We ran r2SCAN meta-GGA on trigonal LiSr₂TcH₆ (P3̄m1) and found that its bulk/shear modulus ratio is 1.66, its longitudinal speed of sound is 4.16 km s⁻¹, its speed of sound (transverse waves) is 2.40 km s⁻¹, its average elastic wave velocity v_m is 2.67 km s⁻¹, its T_D is 347 K and its amorphous limit of the lattice thermal conductivity is 0.95 W m⁻¹ K⁻¹.
When orthorhombic MgInGa (Amm2) is calculated with r2SCAN meta-GGA (remark: metallic, and in good metals electrons carry most of the heat), the bulk/shear modulus ratio is 4.26, the longitudinal speed of sound is 3.47 km s⁻¹, the speed of sound (transverse waves) is 1.47 km s⁻¹, the average elastic wave velocity v_m is 1.66 km s⁻¹, the T_D is 179 K and the amorphous limit of the lattice thermal conductivity is 0.47 W m⁻¹ K⁻¹.
We ran r2SCAN meta-GGA on tetragonal Ca₂Ir₄Ge₃Sb (P4̄m2) (remark: metallic, and in good metals electrons carry most of the heat) and found that its bulk/shear modulus ratio is 3.38, its longitudinal speed of sound is 4.35 km s⁻¹, its speed of sound (transverse waves) is 2.01 km s⁻¹, its average elastic wave velocity v_m is 2.26 km s⁻¹, its T_D is 253 K and its amorphous limit of the lattice thermal conductivity is 0.66 W m⁻¹ K⁻¹.
We ran r2SCAN meta-GGA on cubic NbOsSb (F4̄3m) and found that its bulk/shear modulus ratio is 2.46, its longitudinal speed of sound is 5.17 km s⁻¹, its speed of sound (transverse waves) is 2.65 km s⁻¹, its average elastic wave velocity v_m is 2.97 km s⁻¹, its T_D is 327 K and its amorphous limit of the lattice thermal conductivity is 0.80 W m⁻¹ K⁻¹.
When triclinic Na₁₀Co₄O₉ (P1̄) is calculated with r²SCAN+U, the bulk/shear modulus ratio is 2.31, the longitudinal speed of sound is 5.32 km s⁻¹, the speed of sound (transverse waves) is 2.79 km s⁻¹, the average elastic wave velocity v_m is 3.12 km s⁻¹, the T_D is 385 K and the amorphous limit of the lattice thermal conductivity is 1.0 W m⁻¹ K⁻¹.
We ran r2SCAN meta-GGA on Pd2AgSb2 (C2/m) (remark: metallic, and in good metals electrons carry most of the heat) and found that its bulk/shear modulus ratio is 4.03, its longitudinal speed of sound is 3.84 km s⁻¹, its speed of sound (transverse waves) is 1.66 km s⁻¹, its average elastic wave velocity v_m is 1.87 km s⁻¹, its T_D is 204 K and its amorphous limit of the lattice thermal conductivity is 0.53 W m⁻¹ K⁻¹.
We ran r2SCAN meta-GGA on ScRu3Ga2 (P-3m1) (remark: metallic, and in good metals electrons carry most of the heat) and found that its bulk/shear modulus ratio is 2.28, its longitudinal speed of sound is 5.77 km s⁻¹, its speed of sound (transverse waves) is 3.04 km s⁻¹, its average elastic wave velocity v_m is 3.40 km s⁻¹, its T_D is 416 K and its amorphous limit of the lattice thermal conductivity is 1.1 W m⁻¹ K⁻¹.
We ran r2SCAN meta-GGA on hexagonal BaYZn₃GaO₇ (P6₃mc) and found that its bulk/shear modulus ratio is 2.84, its longitudinal speed of sound is 5.82 km s⁻¹, its speed of sound (transverse waves) is 2.85 km s⁻¹, its average elastic wave velocity v_m is 3.20 km s⁻¹, its T_D is 397 K and its amorphous limit of the lattice thermal conductivity is 1.1 W m⁻¹ K⁻¹.
We ran r2SCAN meta-GGA on orthorhombic Nd₂SiO₄Se (Pbcm) and found that its bulk/shear modulus ratio is 1.88, its longitudinal speed of sound is 5.54 km s⁻¹, its speed of sound (transverse waves) is 3.09 km s⁻¹, its average elastic wave velocity v_m is 3.44 km s⁻¹, its T_D is 411 K and its amorphous limit of the lattice thermal conductivity is 1.1 W m⁻¹ K⁻¹.
We ran r2SCAN meta-GGA on Ho2Ni3Si5 (Ibam) (remark: metallic, and in good metals electrons carry most of the heat) and found that its bulk/shear modulus ratio is 1.75, its longitudinal speed of sound is 5.96 km s⁻¹, its speed of sound (transverse waves) is 3.40 km s⁻¹, its average elastic wave velocity v_m is 3.78 km s⁻¹, its T_D is 459 K and its amorphous limit of the lattice thermal conductivity is 1.2 W m⁻¹ K⁻¹.
We ran r2SCAN meta-GGA on Sr2Ag3ZnSn4 (P-4m2) (remark: metallic, and in good metals electrons carry most of the heat) and found that its bulk/shear modulus ratio is 3.36, its longitudinal speed of sound is 3.40 km s⁻¹, its speed of sound (transverse waves) is 1.57 km s⁻¹, its average elastic wave velocity v_m is 1.77 km s⁻¹, its T_D is 180 K and its amorphous limit of the lattice thermal conductivity is 0.42 W m⁻¹ K⁻¹.
We ran r2SCAN meta-GGA on orthorhombic Co₅Ni₇ (Cmmm) (remark: metallic, and in good metals electrons carry most of the heat) and found that its bulk/shear modulus ratio is 2.12, its longitudinal speed of sound is 6.27 km s⁻¹, its speed of sound (transverse waves) is 3.37 km s⁻¹, its average elastic wave velocity v_m is 3.77 km s⁻¹, its T_D is 510 K and its amorphous limit of the lattice thermal conductivity is 1.5 W m⁻¹ K⁻¹.
When cubic ScHfRhCu (F4̄3m) is calculated with r2SCAN meta-GGA (remark: metallic, and in good metals electrons carry most of the heat), the bulk/shear modulus ratio is 3.00, the longitudinal speed of sound is 4.65 km s⁻¹, the speed of sound (transverse waves) is 2.23 km s⁻¹, the average elastic wave velocity v_m is 2.51 km s⁻¹, the T_D is 291 K and the amorphous limit of the lattice thermal conductivity is 0.77 W m⁻¹ K⁻¹.
We ran r2SCAN meta-GGA on monoclinic Ca₂GaVO₆ (P2₁/c) and found that its bulk/shear modulus ratio is 1.88, its longitudinal speed of sound is 8.39 km s⁻¹, its speed of sound (transverse waves) is 4.68 km s⁻¹, its average elastic wave velocity v_m is 5.21 km s⁻¹, its T_D is 705 K and its amorphous limit of the lattice thermal conductivity is 2.0 W m⁻¹ K⁻¹.
We ran r2SCAN meta-GGA on tetragonal MnRh₄Al₅ (P4/mmm) (remark: metallic, and in good metals electrons carry most of the heat) and found that its bulk/shear modulus ratio is 1.69, its longitudinal speed of sound is 6.48 km s⁻¹, its speed of sound (transverse waves) is 3.73 km s⁻¹, its average elastic wave velocity v_m is 4.14 km s⁻¹, its T_D is 520 K and its amorphous limit of the lattice thermal conductivity is 1.4 W m⁻¹ K⁻¹.
When GaSn2Ge (I-42d) is calculated with r2SCAN meta-GGA (remark: metallic, and in good metals electrons carry most of the heat), the bulk/shear modulus ratio is 4.04, the longitudinal speed of sound is 3.44 km s⁻¹, the speed of sound (transverse waves) is 1.48 km s⁻¹, the average elastic wave velocity v_m is 1.68 km s⁻¹, the T_D is 163 K and the amorphous limit of the lattice thermal conductivity is 0.38 W m⁻¹ K⁻¹.
We ran r2SCAN meta-GGA on hexagonal Y₂Rh₃Sb (P6₃/mmc) (remark: metallic, and in good metals electrons carry most of the heat) and found that its bulk/shear modulus ratio is 2.52, its longitudinal speed of sound is 4.95 km s⁻¹, its speed of sound (transverse waves) is 2.52 km s⁻¹, its average elastic wave velocity v_m is 2.82 km s⁻¹, its T_D is 316 K and its amorphous limit of the lattice thermal conductivity is 0.78 W m⁻¹ K⁻¹.
When monoclinic Pt₂IrSe₆ (C2/m) is calculated with r²SCAN+rVV10 (remark: metallic, and in good metals electrons carry most of the heat), the bulk/shear modulus ratio is 3.59, the longitudinal speed of sound is 2.89 km s⁻¹, the speed of sound (transverse waves) is 1.30 km s⁻¹, the average elastic wave velocity v_m is 1.47 km s⁻¹, the T_D is 157 K and the amorphous limit of the lattice thermal conductivity is 0.39 W m⁻¹ K⁻¹.
We ran r2SCAN meta-GGA on rhombohedral LaBN₂ (R3̄c) and found that its bulk/shear modulus ratio is 2.59, its longitudinal speed of sound is 6.20 km s⁻¹, its speed of sound (transverse waves) is 3.13 km s⁻¹, its average elastic wave velocity v_m is 3.51 km s⁻¹, its T_D is 443 K and its amorphous limit of the lattice thermal conductivity is 1.3 W m⁻¹ K⁻¹.
When triclinic Ag₆BiF₁₂ (P1̄) is calculated with r2SCAN meta-GGA, the bulk/shear modulus ratio is 4.93, the longitudinal speed of sound is 3.27 km s⁻¹, the speed of sound (transverse waves) is 1.30 km s⁻¹, the average elastic wave velocity v_m is 1.48 km s⁻¹, the T_D is 177 K and the amorphous limit of the lattice thermal conductivity is 0.53 W m⁻¹ K⁻¹.
When tetragonal Pd₃Ga (P4/mbm) is calculated with r2SCAN meta-GGA (remark: metallic, and in good metals electrons carry most of the heat), the bulk/shear modulus ratio is 3.06, the longitudinal speed of sound is 4.70 km s⁻¹, the speed of sound (transverse waves) is 2.24 km s⁻¹, the average elastic wave velocity v_m is 2.52 km s⁻¹, the T_D is 306 K and the amorphous limit of the lattice thermal conductivity is 0.85 W m⁻¹ K⁻¹.
When cubic RbAu (Pm3̄m) is calculated with r2SCAN meta-GGA, the bulk/shear modulus ratio is 1.75, the longitudinal speed of sound is 2.04 km s⁻¹, the speed of sound (transverse waves) is 1.16 km s⁻¹, the average elastic wave velocity v_m is 1.29 km s⁻¹, the T_D is 118 K and the amorphous limit of the lattice thermal conductivity is 0.23 W m⁻¹ K⁻¹.
We ran r2SCAN meta-GGA on orthorhombic Ba₂Rh₅B₄ (Fmmm) (remark: metallic, and in good metals electrons carry most of the heat) and found that its bulk/shear modulus ratio is 1.93, its longitudinal speed of sound is 5.48 km s⁻¹, its speed of sound (transverse waves) is 3.03 km s⁻¹, its average elastic wave velocity v_m is 3.38 km s⁻¹, its T_D is 407 K and its amorphous limit of the lattice thermal conductivity is 1.1 W m⁻¹ K⁻¹.
We ran r2SCAN meta-GGA on monoclinic ZnMoO₄ and found that its bulk/shear modulus ratio is 3.94, its longitudinal speed of sound is 5.89 km s⁻¹, its speed of sound (transverse waves) is 2.56 km s⁻¹, its average elastic wave velocity v_m is 2.90 km s⁻¹, its T_D is 389 K and its amorphous limit of the lattice thermal conductivity is 1.2 W m⁻¹ K⁻¹.